| crystal | space group | system | functional | theoretical band gap [eV] |
|---|---|---|---|---|
| TiPtNiZn | I-4m2 | - | WC | 0.00 |
| La₃Ni₃Ge₂ | - | (001) surface slab, thickness: approx. 8 Å, indexing: ordered cell | HSE06 | 0.00 |
| Hf₂CoSi₂ | C2/m | (010)-oriented surface, 7.7 Å thick film | HSE06 | 0.00 |
| Ta₂WVS₈ | Pmm2 | - | r²SCAN+D3(BJ)-ATM | 0.00 |
| HgZn₂S₃ | P3m1 | (11-20)-oriented surface, 7.8 Å thick film | HSE06 | 2.62 |
| La₅PSe₄ | I4/mmm | - | HISS | 0.00 |
| W₄MoS₇Se₃ | Cm | 2D slab, 1-layer-thick film | HSE06+D3(BJ) | 2.21 |
| Nb₅C₂ | C2/c | (110)-oriented surface, 10.0 Å thick film | HSE06 | 0.00 |
| BeSnSb₂ | I-42d | - | HSE06 | 0.60 |
| InSb₃STe₅ | Cm | - | HSE06+D3 | 0.60 |
| Ti₂TaW₂Mo₄ | C2/m | - | HSE12s | 0.00 |
| La₂CoPtGe₄ | Amm2 | (110)-oriented surface, 4.6 Å thick film | HSE06 | 0.00 |